DFT results

formula, space group, functional, cell volume per atom [Å³/atom]
HgZn2SSe2, Cm, DFT (PBEsol), 23.1
GeLaRh, C2/m, r2SCAN meta-GGA, 22.3
AuGaY2, Amm2, DFT-LDA, 22.3
IrO3Sr2, Immm, r²SCAN+D3(BJ), 14.9
Ag3Ba2O6Sr, C2/m, MACE-MPA-0 (machine-learned potential), 16.9
BCo6Ti2, Fm-3m, DFT (PBEsol), 10.5
Ba2AlGa3O8, P3, DFT (PBEsol), 15.5
Ni2PdTi2, P4/mbm, EAM (force field), 14.9
ordered Al0.5In0.25Ga0.25Te0.5Se0.5, Pm, r²SCAN+D3(BJ), 28.8
KAlSe2, C2/c, PBEsol+D3(BJ), 27.1
AcZnAsO, P4/nmm, PET-MAD-S 1.6 (machine-learned potential), 20.2
AsAu2Ba2BiPt2Sb2, Pm, PET-OMat-S (machine-learned potential), 25.7
AsS2, P-3m1, r²SCAN+rVV10, 20.0
ordered Zr0.5Ti0.5B2, P6/mmm, SevenNet-l3i5 (machine-learned potential), 9.5
MgBePo2, P-4m2, HSE06 hybrid DFT, 30.5
ScTiCo2, Fm-3m, MACE-MPA-0 (machine-learned potential), 14.2